Computed values

1. Mo [Im-3m], H migration by the interstitial mechanism, no tunneling: r2SCAN+rVV10 + harmonic transition-state theory on rescaled r2SCAN geometries and vibrations (remark: the same calculation in r2SCAN missed its lab check on activation energies) log10 of the diffusion coefficient in m²/s at 100 °C -8.9, log10 of the diffusion coefficient in m²/s at 400 °C -7.9, log10 of the diffusion coefficient in m²/s at 800 °C -7.5, activation energy for diffusion from the Arrhenius slope at 400 °C 0.17 eV, log10 of the diffusion pre-exponential factor D0 (m²/s) at 400 °C -6.7
2. niobium trialuminide [I4/mmm], diffusion of interstitial O, transport along [001], the axis of lowest mobility: PBEsol + harmonic transition-state theory on rescaled r2SCAN geometries and vibrations (remark: not checked against measurements) log10 of the diffusion coefficient in m²/s at 100 °C -22.8, log10 of the diffusion coefficient in m²/s at 400 °C -15.3, log10 of the diffusion coefficient in m²/s at 800 °C -11.8, activation energy for diffusion from the Arrhenius slope at 400 °C 1.24 eV, log10 of the diffusion pre-exponential factor D0 (m²/s) at 400 °C -6.0
3. Al1 Os1 [Pm-3m], diffusion of interstitial Cl: r2SCAN + harmonic transition-state theory (remark: not checked against measurements; the small cell strains the saddle, raising its energy; the barrier differs much at the rougher settings that chose the path; most of the impurity would be trapped at vacancies, so a measured diffusivity would be lower) log10 of the diffusion coefficient in m²/s at 100 °C -20.5, log10 of the diffusion coefficient in m²/s at 400 °C -14.2, log10 of the diffusion coefficient in m²/s at 800 °C -11.3, activation energy for diffusion from the Arrhenius slope at 400 °C 1.05 eV, log10 of the diffusion pre-exponential factor D0 (m²/s) at 400 °C -6.4
4. one additional O atom incorporated in an amorphous Ru70Ta30 matrix, averaged over cells, tunneling neglected: r2SCAN + harmonic transition-state theory (remark: not checked against measurements; a most stable site has a host atom moved to another place, and a lower one may have been missed; for H in metallic glasses such barriers are mostly above the measured ones; a learned potential made the glass; may be off by several orders of magnitude) log₁₀ D (D in m²/s) at 25 °C -39.9, log₁₀ D (D in m²/s) at 100 °C -33.2, log₁₀ D (D in m²/s) at 400 °C -21.4
5. copper dialuminide [I4/mcm], diffusion of interstitial I, kick-out path with I replacing lattice Al, slowest axis, lying in the (001) plane: r2SCAN + harmonic transition-state theory (remark: not checked against measurements; the small cell strains the interstitial, raising its energy; the small cell strains the saddle, raising its energy; the whole cell distorts at a saddle, so it may depend much on the cell's size; one saddle of the network is mostly a move of host atoms, with an assumed prefactor; most of the impurity would be trapped at vacancies, so a measured diffusivity would be lower) log10 of the diffusion coefficient in m²/s at 100 °C -26.6, log10 of the diffusion coefficient in m²/s at 400 °C -17.7, log10 of the diffusion coefficient in m²/s at 800 °C -13.6, activation energy for diffusion from the Arrhenius slope at 400 °C 1.47 eV, log10 of the diffusion pre-exponential factor D0 (m²/s) at 400 °C -6.8
6. metallic rhodium [Fm-3m], diffusion of interstitial F: r2SCAN+rVV10 + harmonic transition-state theory on rescaled r2SCAN geometries and vibrations (remark: not checked against measurements; most of the impurity would be trapped at vacancies, so a measured diffusivity would be lower) log10 of the diffusion coefficient in m²/s at 100 °C -20.7, log10 of the diffusion coefficient in m²/s at 400 °C -14.5, log10 of the diffusion coefficient in m²/s at 800 °C -11.6, activation energy for diffusion from the Arrhenius slope at 400 °C 1.03 eV, log10 of the diffusion pre-exponential factor D0 (m²/s) at 400 °C -6.8
7. scandium trialuminide [Pm-3m], diffusion of interstitial H, quantum tunnelling not included: RPBE + harmonic transition-state theory on rescaled r2SCAN geometries and vibrations (remark: not checked against measurements) log10 of the diffusion coefficient in m²/s at 100 °C -8.8, log10 of the diffusion coefficient in m²/s at 400 °C -7.9, log10 of the diffusion coefficient in m²/s at 800 °C -7.5, activation energy for diffusion from the Arrhenius slope at 400 °C 0.15 eV, log10 of the diffusion pre-exponential factor D0 (m²/s) at 400 °C -6.8
8. ditantalum carbide [P-3m1], diffusion of interstitial H, along [001], the slowest diffusion direction, tunneling neglected: PBEsol + harmonic transition-state theory on rescaled r2SCAN geometries and vibrations (remark: not checked against measurements) log10 of the diffusion coefficient in m²/s at 100 °C -44.2, log10 of the diffusion coefficient in m²/s at 400 °C -26.8, log10 of the diffusion coefficient in m²/s at 800 °C -18.8, activation energy for diffusion from the Arrhenius slope at 400 °C 2.89 eV, log10 of the diffusion pre-exponential factor D0 (m²/s) at 400 °C -5.2